Simulation summary

crystal  system  functional  remark  ΔHr at 298 K [eV]
reaction 1/2 [RhCl(CO)2]2(g) + 1/2 H2O2(g) → Rh(s) + 2 CO(g) + 1/2 O2(g) + HCl(g)  -  ωB97M(2) with measured sublimation enthalpies  the same calculation in ωB97M-V missed its lab check  1.81
reaction W((CH3)3CN)2(N(CH3)2)2(g) + 12 O3(g) → W(s) + 12 CO(g) + 15 H2(g) + 2 N2(g) + 12 O2(g)  -  ωB97M(2) with measured sublimation enthalpies  the same calculation in ωB97M-V missed its lab check  -32.77
the reaction Ru(PhEt)(chd)(g) + 35/6 O3(g) → Ru(s) + C6H6(g) + 8 CO2(g) + 9/2 H2(g) + 3/2 H2O(g)  PhEt: ethylbenzene, chd: 1,3-cyclohexadiene  ωB97M-V with measured sublimation enthalpies  this method missed its lab check  -48.10
reaction MoO2(acac)2(g) + 5/6 NH3(g) → Mo(s) + 7/4 Hacac(g) + 5/4 CO(g) + 5/12 N2(g) + 5/4 H2O(g)  Hacac: acetylacetone (enol), acac: acetylacetonate  ωB97M-V with measured sublimation enthalpies  this method missed its lab check  0.97
reaction Co(acac)2(g) + 16 H2O(g) → Co(s) + 10 CO2(g) + 23 H2(g)  acac: acetylacetonate  ωB97M-V with measured sublimation enthalpies  this method missed its lab check  7.81
reaction 5 Ti(CH3)2Cp2(g) + 9 SiH2Cl2(g) → Ti5Si3(s) + 10 CpH(g) + 6 SiHCl3(g) + 10/3 CH3CH2CH3(g) + 8/3 H2(g)  -  ωB97M-V with measured sublimation enthalpies and rev-vdW-DF2's formation energy of the solid  this method missed its lab check  -2.08
reaction Ir(CH2CHCH2)(CO)3(g) → Ir(s) + 3/2 C2H2(g) + 3 CO(g) + H2(g)  -  ωB97M(2) with measured sublimation enthalpies  the same calculation in ωB97M-V missed its lab check  4.87